When Si replacing Al (SiAl) in θ-Al2O3 (charge 0, spin 1/2, on the Al site with 4 O at a mean 1.77 Å, about C1 symmetry, nucleus: O with 1 Si at 1.70 Å and 2 Al at 1.82 to 1.83 Å, 1.7 Å from the atom with the most spin) is calculated with DD-PBE0 on HSE06 geometries (remark: this charge is never the stable one), the isotropic ¹⁷O hyperfine coupling a is -171 MHz, the axial ¹⁷O hyperfine coupling b (A∥ = a + 2b) is -15.0 MHz, the quadrupole coupling eQVzz/h of ¹⁷O is 3.76 MHz and the net spin on the atom (in its Voronoi cell) is 0.106 electrons.
We ran HSE06-D3(BJ)//r2SCAN+rVV10 on the reaction SiH3(g) + H* → SiH4(g) (abstraction by a radical) at a surface Si atom that is rebonded to a step on H-covered Si(001)-2×1 with rebonded SB steps (4.73 nm² cell) (remark: r2SCAN+rVV10 missed its lab check on barriers; a barrierless path may exist) and found that its transition-state energy (relative to the separated reactants) is -0.23 eV and its reverse barrier (from the adsorbed products) is 0.66 eV.
We ran optB88-vdW//rev-vdW-DF2 on the dissociation step N2(a) → 2 N(a) over Mo(321) with an adlayer of 12.6 NH per nm² (slab cell with a surface area of 1.11 nm²) (remark: the same calculation in rev-vdW-DF2 missed its lab check on clean surfaces' barriers; the barrier may be too high, as the path starts above the reactants' lowest state; the layer rearranges into a higher form than its reference, and a lower one may exist; any barrier to entering the layer is left out) and found that its energy of the transition state relative to the gas-phase reactant is 0.20 eV.
We ran rev-vdW-DF2 on r2SCAN+rVV10 geometries on one HCl molecule on free-standing monolayer 1H-MoS2 with a vacancy of one Mo and all its six S neighbours (physisorbed) (remark: the molecule can also react with the sheet) and found that its net spin moment is 6 μB.
When Ir replacing Ga (IrGa) in cubic GaAs (charge 0, spin 1, about Cs symmetry, nucleus: As with 4 Ga at 2.45 to 2.46 Å, 6.19 Å from the atom with the most spin, mean of 4 alike) is calculated with r2SCAN on HSE06 geometries (remark: the ground state is unsure; the isotropic part lacks core polarization; in a test radical the isotropic part was over 25% off the all-electron value), the isotropic ⁷⁵As hyperfine coupling a is 35.4 MHz and the axial ⁷⁵As hyperfine coupling b (A∥ = a + 2b) is 3.72 MHz.
When solid Mn(C7H11)(PMe3)(CO)2 (C7H11 has SMILES C=C(C)[CH-]C(=C)C) (4 formula units per primitive unit cell of the Pnma molecular crystal) is calculated with r2SCAN-D4//rev-vdW-DF2 (remark: the same calculation in rev-vdW-DF2 missed its lab check on differences between like compounds; melting and decomposition are ignored; this method overstates metal-organics' vapor pressures, on average over tenfold; a very soft mode may overstate the entropy and pressure), the log10 of the vapor pressure in Pa (25 °C) is 0.0, the log10 of the vapor pressure in Pa (50 °C) is 1.3, the log10 of the vapor pressure in Pa (100 °C) is 3.4, the log10 of the vapor pressure in Pa (150 °C) is 5.0 and the sublimation temperature at a vapor pressure of 1 Torr is 341 K.
We ran harmonic transition-state theory on RPBE//rev-vdW-DF2 on the reaction Ni(CH2CHCH2)2* → Ni(CH2CHCH2)(CH2CHCH)* + H* on Ni-terminated δ-Ni2Si(100) (axes b < a < c) precovered with 22.9 Ni per nm² (1.05 nm² cell) (remark: close to its periodic image, so may depend on the cell's size; an adsorbed state may be short-lived; the program warned about an electronic state; may be too fast, as any rise to the separated fragments isn't counted) and found that its log10 of the forward rate constant in s⁻¹ (200 °C) is 6.9, its log10 of the forward rate constant in s⁻¹ (300 °C) is 7.9 and its log10 of the forward rate constant in s⁻¹ (400 °C) is 8.6.
When the ligand transfer F* + TiCl4 → Cl* + TiFCl3, which hands Cl to a top Sc atom (originally bonded to 6 F) on ScF3(100) surface at a six-coordinate site (1.62 nm² slab cell) is calculated with r2SCAN+rVV10, the Cl-Sc distance at the transition state (a bond that the reaction forms) is 2.69 Å, the Ti-F distance at the transition state (a bond that the reaction forms) is 1.80 Å, the Ti-Cl distance at the transition state (a bond that the reaction breaks) is 3.26 Å, the F-Sc distance at the transition state (a bond that the reaction breaks) is 2.29 Å and the lower bound on the transition state's imaginary frequency is 26 cm-1.
We ran DFT-r2SCAN on interstitial O in hexagonal La2O3 (P-3m1) (net spin 0 μB at charge 0 and 1 μB at charge -1, in a metastable form at charge 0) (remark: one charge is never the lowest (negative U); from an extrapolated curve; such values missed their lab check) and found that its relaxation energy (charge 0, from the geometry of charge -1) is 1.97 eV and its relaxation energy (charge -1, from the geometry of charge 0) is 3.85 eV.
When a Sn–Nb defect pair (SnHf–NbHf) in m-HfO2 (charge -2, spin 1/2, about C1 symmetry, nucleus: O with 3 Hf at 2.07 to 2.32 Å and 1 Nb at 2.27 Å, 2.27 Å from the atom with the most spin) is calculated with r2SCAN on HSE06 geometries (remark: the sign means little, as η is near 1), the quadrupole coupling eQVzz/h of ¹⁷O is -1.24 MHz.
We ran DFT-r2SCAN on interstitial nitrogen at the coincidence boundary between IrAl(110) and the O-terminated (0001) surface of α-quartz SiO2 (most stable site, solute coverage 1 atom per 1.27 nm², 10:6 coincidence cell, 0° rotation, SiO2 strained 1.4% and -0.6%) (remark: an idealized interface, with no sites tried inside the SiO2; the partner has distorted; the host has moments that may be an artifact) and found that its shortest N-Al distance from the solute is 1.89 Å, its shortest N-Ir distance from the solute is 2.03 Å, its Bader charge of the N solute is -1.61 e and its Voronoi volume of the N solute is 13.3 Å³.
When the removal of one surface atom as SiH(g) on initially bare 4H-SiC(11-20) after adsorption of 11.2 H per nm² (1.07 nm² slab cell) is calculated with HSE06//r2SCAN+rVV10 (remark: not checked against measurements; an upper bound), the removal energy (at the easiest site found, with any ligands taken from the surface) is 9.52 eV.